With LAK on r2SCAN geometries, we obtain for a Ga atom (bonded to 4 O; 3.26 Å from the defect) at an O vacancy holding two H (charge 0; as two H on metals; the missing O was bonded to 2 In and 1 Zn; nearest metals In at 2.0 Å, In at 2.4 Å, Zn at 3.2 Å, Ga at 3.3 Å and Ga at 3.6 Å) in amorphous InGaZnO4 (remark: such values missed their lab check; a learned potential made the glass) a quadrupole coupling C_Q of ⁷¹Ga of 25.1 MHz.